DFT results

## rhombohedral Nb$_{2}$HfC$_{2}$ (#166), face: (0 0 1), rich: C
r2SCAN results
surface energy of the most stable (001) termination in the C-rich limit: 2.65 J/m²
work function Φ of the lowest-energy (001) surface termination at the C-rich limit: 4.68 eV